When initially clean Ge(100)-p(2×2) with buckled dimers after adsorption of 6.3 HF molecules per nm² (1.28 nm² cell) is calculated with r2SCAN+rVV10 (remark: a rebuilt layer, which a real surface needn't reach; from a provisional projection), the mean F-Ge ICOHP (added F bonded to 1 Ge) is -6.56 eV and the mean F-Ge bond order ICOBI (added F bonded to 1 Ge) is 0.63.